Computed values

We ran PET-OMAD-S (machine-learned potential) on Cu6BiAsTe8 (Amm2) and found that its formation enthalpy is 0.0 eV atom⁻¹.
We ran r2SCAN+rVV10 on Se_Br (2-fold site) in InCdBr3 (Pnma) (site fraction 1/24) and found that its total spin magnetic moment of the cell is 1 Bohr magnetons and its maximum atom-resolved spin moment is 0.272 Bohr magnetons.
When a neutral O interstitial in La2YRh4Sb3 (P-4m2) (30-atom cell) is calculated with AM05, the density of states N(E) averaged over approximately EF ± 0.4 eV is 0.668 states/eV per atom.
When neutral V_Os in Sr2OsH6 (Fm-3m) (simulation box of 72 atoms) is calculated with HSE06, the calculated largest energy gap near the Fermi level is 2.995 eV, the calculated HOMO-LUMO gap is 0.000 eV, the total spin magnetic moment of the cell is 2 Bohr magnetons and the maximum atom-resolved spin moment is 0.171 Bohr magnetons.
When YSc2N3 (Cmcm) is calculated with r2SCAN, the calculated VBM–CBM gap is 0.9 eV.
When Ge_Sb in Na2ScSbSe4 (P2/m) (site fraction 1/4) is calculated with HSE06 (remark: doubtful: it includes the strain energy of another functional's geometry), the substitution energy is 0.7 eV.
When Ti_Hf in C14 HfFe2 (P63/mmc) (site fraction 1/12) is calculated with PBEsol (remark: doubtful), the a is 4.847 Å, the c-axis length is 7.904 Å, the mean distance between the dopant and its 16 nearest neighbours is 2.850 Å and the relative change in volume per atom is -0.795 %.
When Mg4Se3O (Pm-3m) is calculated with HSE06 (remark: doubtful: the cell and its end members may not have kept one structure), the alloy formation enthalpy from the Fm-3m parent compounds MgO and MgSe is 369.6 meV/atom.
We ran AM05 on Ta3Nb2Mo (Cmmm) (remark: doubtful: it includes the strain energy of another functional's geometry) and found that its alloy formation enthalpy from the Cmmm parent compounds Nb5Mo and Ta5Mo is -15.73 meV/atom.
We ran LDA on neutral C_i in BaPdCuSb2 (P4/nmm) (30-atom supercell, referenced to the pure elements) (remark: doubtful: it includes the strain energy of another functional's geometry) and found that its formation energy E_f is 2.9 eV.
When neutral V_Ti (12-fold site) in Ti2As (P31m) (simulation box of 54 atoms) is calculated with r2SCAN+D3(BJ), the density of states N(E) averaged over approximately EF ± 0.4 eV is 0.720 states/eV per atom.
We ran EV93 on neutral v_Zr (site 2 of 2) in Zr3V2C5 (C2/m) (simulation box of 30 atoms) and found that its density of states N(E) averaged over approximately EF ± 0.4 eV is 0.297 states/eV per atom.
We ran r2SCAN+D3(BJ) on MoSSe (R3m) and found that its calculated smallest direct gap is 1.671 eV.
We ran PBEsol on the (001) surface of NpSb (Fm-3m) (18.4 Å film) and found that its surface energy σ is 0.8 J/m2.
We ran HSE12s on KTi3O6 (P21/m) and found that its total magnetic moment per atom is 0.1 μB/atom.
When AlSnS2 (R-3m) is calculated with HISS, the calculated VBM–CBM gap is 0.0 eV.